Computed values

crystal & system & theory & net spin on the atom (in its Voronoi cell) [electrons] \\
\hline
monoclinic HfO2 & Sn–Lu complex (Sn_Hf–Lu_Hf), charge 0, spin 1/2, about C1 symmetry, nucleus: Hf with 7 O at 2.03 to 2.21 Å, 2.21 Å from the atom with the most spin & PBEsol on HSE06 geometries & -0.004 \\